Calculated properties

Formula, Symmetry, Method, ρ_calc [g cm⁻³], avg. NN distance rNN [Å], a-axis lattice constant [Å], c lattice constant [Å], Lu-site bond length averaged over the 7 nearest neighbours [Å]
Lu2YSc3O9, P3m1, r²SCAN, 6.584, 2.177, 3.503, 17.03, 2.311